With HSE06 hybrid DFT, we obtain for C16H15N (P21) a calculated Eg^dir of 3.38 eV and a calculated electronic band gap Eg with SOC included of 3.38 eV. With r²SCAN+rVV10, we obtain for Cs4Hg3Br10 (I4/mmm) an electronic DOS at the Fermi energy of 0.085 per eV per atom. With r2SCAN meta-GGA, we obtain for Y2Pd3AuSi4 (P-4m2) a plasma energy of 5.21 eV, a root mean square (RMS) electron velocity on the Fermi surface of 7.09 ×10⁵ m/s, a ρλ of 13.3 ×10⁻¹⁶ Ω m², a minimum plasma energy ħω_p of 4.64 eV, a Drude plasma energy (maximum over directions) of 6.20 eV and a resistivity–mean free path product along the best axis of 10.1 ×10⁻¹⁶ Ω m². With HSE06 hybrid DFT, we obtain for K3Dy2HoSe6 (C2/m) (remark: 4f levels left out) a calculated Eg^dir of 3.26 eV. Calculations on C5H4INO (P21/c) with r²SCAN+rVV10 yield an average Bader charge of C of 0.31 e, an average Bader charge of H of 0.21 e, an average Bader charge of O of -1.21 e, an average Bader charge of N of -1.35 e and an average Bader charge of I of 0.14 e. With r2SCAN meta-GGA, we obtain for Fe2Te3S (Pm) a N(EF) including spin-orbit coupling of 0.61 per eV per atom. With r²SCAN+U, we obtain for Mg6FeVO8 (Cmmm) an effective electron mass in the a direction of 3.2 m0, a c-axis electron effective mass of 15 m0 and an electron effective mass along the b axis of 19 m0. With r2SCAN meta-GGA, we obtain for Ba2Ag3Ga4Al (P-4m2) an interband part of Im ε(ω) at a photon energy of 0.5 eV of 84, an interband part of Im ε(ω) at a photon energy of 0.75 eV of 45, an interband part of Im ε(ω) at a photon energy of 1 eV of 30, an interband part of Im ε(ω) at a photon energy of 1.25 eV of 24, an interband part of Im ε(ω) at a photon energy of 1.5 eV of 19 and an interband part of Im ε(ω) at a photon energy of 2 eV of 15.